DFT results

OsOBrCl (space group C2/c, #15); MACE-MPA-0 (machine-learned potential) (remark: doubtful: it includes the strain energy of another functional's geometry); mixing enthalpy with respect to Immm OsOCl₂ and Immm OsOBr₂: -5.569 meV/atom